ordered KLiHf0.5Ti0.5N2 (I-42m)
functional: HSEsol
remark: doubtful: it includes the strain energy of another functional's geometry
enthalpy of mixing ΔH_mix from the P-4m2 end members KLiTiN2 and KLiHfN2: 4.686 meV per atom